Calculated properties

With PBEsol, we obtain for In5P4As (R-3m) a lowest optical phonon at the zone centre (negative if imaginary) of 55.37 cm⁻¹.